DFT results

Q: What does TM give for Ba2LiAg3In4 (P-4m2)?
A: The density of states within about 0.4 eV of the Fermi level is 0.675 states/eV per atom.

Q: What does r2SCAN-L give for the point defect Sc_Nb in A15 Nb3Ge (Pm-3n) (x_Sc = 16.7%)?
A: The density of states within about 0.4 eV of the Fermi level is 1.123 states/eV per atom.

Task: estimate the rev-vdW-DF2 result for the point defect As_Se (site 3 of 6) in NbWMoSe6 (Cm) (1 out of 18).
Answer: density of states within about 0.4 eV of the Fermi level 0.419 states/eV per atom

Q: What does revTPSS give for the point defect Mo_Ti in ordered Hf0.5Ti0.5Mn2 (F-43m) (1 out of 4)?
A: The density of states within about 0.4 eV of the Fermi level is 1.146 states/eV per atom, the spin polarisation near the Fermi level is 33.27 %, the net spin moment of the cell is 14.17 μB and the largest spin moment on one atom is 1.143 μB.